Calculated properties

According to HISS, AlInPSb (Cm) (remark: doubtful: it includes the strain energy of another functional's geometry) has an energy of mixing from Al2PSb and In2PSb in the Cm structure of -4.864 meV/atom.

At the HISS level, Al3InP2Sb2 (Cm) (remark: doubtful: it includes the strain energy of another functional's geometry) shows an energy of mixing from Al2PSb and In2PSb in the Cm structure of 15.85 meV/atom.